Calculated properties

A nearest-neighbor C_As–Te_As pair in cubic gallium(III) arsenide (net charge 0 e) was studied in r2SCAN (remark: such values missed their lab check, which had only other elements; one k-point can split like atoms by about 0.3 eV), where its initial-state Ga 2p core-level binding energy shift relative to the pristine crystal for an atom 1.4 Å from the defect center equals 0.12 eV, its mean initial-state Ga 2p binding energy shift of 2 atoms at 2.8 Å from the defect centre, relative to the pristine crystal equals -0.05 eV, its mean initial-state Ga 2p binding energy shift of 2 atoms at 3.4 Å from the defect centre, relative to the pristine crystal equals 0.19 eV, its initial-state Ga 2p core-level binding energy shift relative to the pristine crystal for an atom 3.9 Å from the defect center equals -0.14 eV, its initial-state Ga 2p core-level binding energy shift relative to the pristine crystal for an atom 4.5 Å from the defect center equals 0.29 eV and its mean initial-state Ga 2p binding energy shift of 2 atoms at 5.1 Å from the defect centre, relative to the pristine crystal equals 0.12 eV.
A nearest-neighbor Ca_Ga–Fᵢ pair in wurtzite gallium(III) nitride (P6₃mc) (net charge -2 e) was studied in r2SCAN (remark: such values missed their lab check, which had only other elements), where its mean initial-state Ga 2p binding energy shift of 2 atoms at 2.5 Å from the defect centre, relative to the pristine crystal equals -1.15 eV, its mean initial-state Ga 2p binding energy shift of 2 atoms at 2.8 Å from the defect centre, relative to the pristine crystal equals -0.85 eV, its initial-state Ga 2p core-level binding energy shift relative to the pristine crystal for an atom 3.6 Å from the defect center equals -0.66 eV and its initial-state Ga 2p core-level binding energy shift relative to the pristine crystal for an atom 4.1 Å from the defect center equals -0.72 eV.